| crystal | symmetry | system | method | remark | result |
|---|---|---|---|---|---|
| Ir | Fm-3m | Cl_i diffusion, rate-limiting transition state for 3D diffusion, Cl adjacent to 7 Ir | DFT-r2SCAN | - | q_Bader(Cl) -0.39 e; V_Bader(Cl) 10.5 Å³ |
| bare W(110) surface | - | Cl atom (bonded to Mo, and to 3 W of the surface; one of 2 alike) of intact adsorbed MoCl5, 0.88 nm⁻² coverage | r²SCAN on r²SCAN+rVV10 geometries | may be in another magnetic state; at best metastable, as a reacted form is lower | Bader charge on Cl in the ground state -0.61 e; Bader atomic charge q(Cl) in the core-hole final state, hole charge counted -0.10 e; Bader electrons gained by the adsorbate upon core-hole creation (overestimates the charge transfer) 0.63 |
| bare, unpassivated amorphous InGaZnO4 | - | Cl atom (bonded to In, and to Zn of the surface) of intact adsorbed InCl3, 0.86 nm⁻² coverage | r²SCAN on r²SCAN+rVV10 geometries | one small patch, and a learned potential made the glass | Bader charge on Cl in the ground state -0.60 e; Bader atomic charge q(Cl) in the core-hole final state, hole charge counted 0.06 e; Bader electrons gained by the adsorbate upon core-hole creation (overestimates the charge transfer) 0.25 |
| clean NiSi(010) surface (indexed in Pnma with b as the shortest axis) | - | Cl atom (bonded to Si of the surface) of reacted SiMe2Cl2 (split into C2H6ClSi (on Ni and Si) and Cl (on Si)), 0.89 nm⁻² coverage | r²SCAN on r²SCAN+rVV10 geometries | the thin slab distorts; the surface is metastable, as it has a lower form; other products may be lower | Bader charge on Cl in the ground state -0.78 e; Bader atomic charge q(Cl) in the core-hole final state, hole charge counted -0.09 e; Bader electrons gained by the adsorbate upon core-hole creation (overestimates the charge transfer) 0.45 |
| β-Si3N4 (0001) facet functionalized with NH2 at 6.0/nm² and NH at 6.0/nm² | - | Cl atom (in Cl3H3MoN2; bonded to Mo; one of 3 alike) of the adsorbed product of the step N-MoCl4* + N2H4 → N-MoCl3(NHNH2)* + HCl (earlier: MoCl5 binds at N-H and loses Cl as HCl), 0.67 nm⁻² coverage | r²SCAN on r²SCAN+rVV10 geometries | the product may have lower forms | Bader charge on Cl in the ground state -0.62 e; Bader atomic charge q(Cl) in the core-hole final state, hole charge counted 0.04 e; Bader electrons gained by the adsorbate upon core-hole creation (overestimates the charge transfer) 0.22; difference between the highest and lowest initial-state Cl 2p3/2 shifts of like atoms 0.41 eV |
| hydroxylated m-HfO2(-111) slab with 2.3 singly coordinated and 2.3 bridge-bonded OH groups per nm² of surface | - | Cl atom (bonded to Si, and to Hf of the surface; Cl-Si 2.14 Å, Cl-surface Hf 2.99 Å) of intact adsorbed Si(nPr)Cl3, 0.76 nm⁻² coverage | r²SCAN on r²SCAN+rVV10 geometries | at best metastable, as a reacted form is lower | Bader charge on Cl in the ground state -0.74 e; Bader atomic charge q(Cl) in the core-hole final state, hole charge counted -0.02 e; Bader electrons gained by the adsorbate upon core-hole creation (overestimates the charge transfer) 0.14 |
| amorphous Al2O3 bearing 7.2 OH groups per square nanometer | - | Cl atom (in Cl2HSi; bonded to Si; one of 2 alike) of reacted SiHCl3 (split into Cl2H2OSi (with OH from the slab, with no bond to the surface) and Cl (on Al)), 0.90 nm⁻² coverage | r²SCAN on r²SCAN+rVV10 geometries | one small patch, and a learned potential made the glass; the surface is metastable, as it has a lower form; other products may be lower | Bader charge on Cl in the ground state -0.75 e; Bader atomic charge q(Cl) in the core-hole final state, hole charge counted 0.04 e; Bader electrons gained by the adsorbate upon core-hole creation (overestimates the charge transfer) 0.10; difference between the highest and lowest initial-state Cl 2p3/2 shifts of like atoms 0.15 eV |
| Mo(110), with half a layer of O in threefold hollows (2×1) | - | Cl atom (in Cl4Mo; bonded to Mo; one of 2 alike) of reacted MoCl5 (split into Cl4Mo (on Mo and O) and Cl (on Mo)), coverage 0.89 per nm² | r²SCAN on r²SCAN+rVV10 geometries | other products may be lower | Bader charge on Cl in the ground state -0.50 e; Bader atomic charge q(Cl) in the core-hole final state, hole charge counted 0.04 e; Bader electrons gained by the adsorbate upon core-hole creation (overestimates the charge transfer) 0.76 |
| α-cristobalite SiO2(101) with 4.9 Q³ silanols/nm² | - | Cl atom (in ClF2; bonded to 2 F, and to O of the surface) of reacted ClF3 (split into ClF2HO (with OH from the slab, with no bond to the surface) and F (on Si)), 0.61 nm⁻² coverage | r²SCAN on r²SCAN+rVV10 geometries | other products may be lower | Bader charge on Cl in the ground state 1.19 e |
| hydroxylated bixbyite Y2O3(111), with 3.1 bridging OH per nm² | - | Cl atom (in Cl3Hf; bonded to Hf; accepting an H bond from O) of the adsorbed product of the step O-H* + HfCl4 → O-HfCl3* + HCl, coverage 0.52 per nm² | r²SCAN on r²SCAN+rVV10 geometries | the product may have lower forms | Bader charge on Cl in the ground state -0.69 e; Bader atomic charge q(Cl) in the core-hole final state, hole charge counted 0.07 e; Bader electrons gained by the adsorbate upon core-hole creation (overestimates the charge transfer) 0.22 |
| bare RuAl(110) | - | Cl atom (bonded to W; one of 3 alike) of intact adsorbed WCl6, coverage 1.00 per nm² | r²SCAN on r²SCAN+rVV10 geometries | at best metastable, as a reacted form is lower; a charge-transfer final state, so the main line may lie higher | Bader atomic charge q(Cl) in the core-hole final state, hole charge counted 0.03 e; Bader electrons gained by the adsorbate upon core-hole creation (overestimates the charge transfer) 0.90 |
| dimerized Si(100) (2×1) with a monolayer of H, one on each dimer atom | - | Cl atom (bonded to Zr; one of 4 alike) of intact adsorbed ZrCl4, 0.85 nm⁻² coverage | r²SCAN on r²SCAN+rVV10 geometries | - | Bader charge on Cl in the ground state -0.59 e; Bader atomic charge q(Cl) in the core-hole final state, hole charge counted 0.09 e; Bader electrons gained by the adsorbate upon core-hole creation (overestimates the charge transfer) 0.14; difference between the highest and lowest initial-state Cl 2p3/2 shifts of like atoms 0.13 eV |